Calculated properties

optB88-vdW//rev-vdW-DF2 gives AlCl3 adsorbed on the CH3CH(CH3)O-precovered Al-terminated Al3Ti(110) surface (3.6 CH3CH(CH3)O/nm²) (periodic surface cell of 1.4 square nanometres) (remark: the same calculation in rev-vdW-DF2 missed its lab check on clean surfaces; the layer rearranges into a higher form than its reference, and a lower one may exist; an adsorbed state may be short-lived) a ΔE$_{ads}$ (negative for stable adsorption) of -2.02 eV and an adsorption energy relative to that on the clean surface (positive = destabilized) of 0.03 eV.